Simulation summary

Formula & System & Theory & Remark & Result & experiment \\
\hline
Tb on 4H-SiC(000-1) & - & r2SCAN with HSE06 band edges & this method failed its lab check; 4f levels left out & barrier height Φ$_{Bn}$ 2.20 eV; barrier height Φ$_{Bp}$ 0.94 eV & Tb on SiC (3C): Schottky barrier for electrons = 0.35 eV (n-type, as-deposited contact) \\
LaAl$_{x}$Lu$_{1-x}$O$_{3}$ (x = 0.75)/Sr$_{0.5}$Pb$_{0.5}$Ti$_{0.5}$Ge$_{0.5}$O$_{3}$ heterojunction on a (001) SrTiO$_{3}$ substrate & - & a dielectric-dependent hybrid+SOC & - & VBM of the first layer relative to the second layer -0.575 eV; calculated band gap of the first layer 6.045 eV; calculated band gap of the second layer 3.562 eV & - \\
NiSi(001)/Si(001) interface with Sn substituted for Si & 1.12 × 10¹⁴ atoms per square centimeter & HSE & an idealized interface; the same calculation in r2SCAN failed its lab check & electron barrier change due to interface doping, Φ$_{Bn}$(doped) − Φ$_{Bn}$(clean) -0.03 eV & - \\
PtPb4 on Ge(111) & - & r²SCAN & - & interfacial energy 0.46 J m⁻² & - \\
β-Ga$_{2}$O$_{3}$(100)/chromium monosilicide interface & - & r2SCAN with HSE06 band edges & this method failed its lab check & barrier height Φ$_{Bn}$ 1.60 eV; barrier height Φ$_{Bp}$ 2.59 eV & - \\
Ti dopant on the interfacial Ni site of the NiSi(010)/Si(001) contact & 1.69 × 10¹⁴ atoms per square centimeter & r²SCAN & another sort of site lies lower; an idealized interface; this method failed its lab check & energy of an interstitial in bulk Si relative to the main interface site 2.19 eV; energy change on moving the impurity from the main interface site to the Ni site in the second atomic layer of NiSi 0.00 eV; energy relative to the main interface site (Si site, third atomic layer of NiSi) -0.08 eV; energy relative to the main interface site (Ni site, third atomic layer of NiSi) 0.89 eV; ΔE (substituting for Ni in bulk NiSi, relative to the main interface site) 1.03 eV; ΔE (substituting for Si in bulk NiSi, relative to the main interface site) 0.62 eV & - \\
Pt$_{3}$Sn(111)/cadmium fluoride (110) (fluorite type) interface & - & r2SCAN+rVV10 with HSE06 band edges & - & barrier height Φ$_{Bn}$ 1.24 eV & - \\
P63/mmc InSe(0001) on P-3m1 BaMg2P2(0001) & - & r2SCAN+rVV10 with HSE06 band edges & - & VBM of the film relative to the substrate -1.06 eV; CBM of the film relative to the substrate -1.69 eV & - \\
tetragonal zirconium silicon selenide (001) grown on monoclinic magnesium metagermanate (110) & - & r2SCAN+rVV10 & - & minimum interfacial distance 2.96 Å; interfacial dipole 0.09 eV & - \\
crystalline ReTa on amorphous ZrO2 with 4.5 O/nm² between them & - & r²SCAN & a learned potential made the glass & work function of the separated electrode 5.019 eV; work of adhesion W$_{ad}$ for rigid separation 3.812 J m⁻² & - \\
cubic Co$_{2}$MnGe(111) grown on rhombohedral RbErS$_{2}$(0001) & - & r2SCAN+rVV10 & - & minimum interfacial distance 3.73 Å; interfacial dipole 3.44 eV & - \\
P212121 KAs(001) on P-4m2 Ga2AsP(100) [zincblende (110)] & - & r2SCAN+rVV10 & - & work of interfacial separation 0.32 J m⁻²; minimum interfacial distance 3.16 Å; interfacial dipole -2.11 eV & - \\